When the hexagonal InGaO3 (0001) surface (outermost layer half a plane of GaO, subsurface O) is calculated with DFT (r2SCAN), the theoretical surface band gap is 2.04 eV.
When the monoclinic F4 Mn1 Na1 (001) surface (P2_1/c) (outermost layer F, subsurface F and NaMn) is calculated with r2SCAN+U, the theoretical surface band gap is 2.15 eV.
We ran DFT (r2SCAN) on the hexagonal perovskite Ba5Nb4O15 (10-10) surface (outermost layer half a plane of O, subsurface Ba2NbO2) and found that its theoretical surface band gap is 3.11 eV.
We ran DFT (r2SCAN) on the orthorhombic Ag2 Hg1 S4 Si1 (010) surface (Pmn2_1) (outermost layer Ag2S2, subsurface SiS) and found that its theoretical surface band gap is 0.94 eV.